Calculated properties

When a Ta atom occupying a Ru lattice site in Ru2Al3 (I4/mmm) is calculated with DFT (r2SCAN) (remark: not checked against measurements), the heat of solution of tantalum (references: bulk Ta and bulk Ru) is 1.83 eV.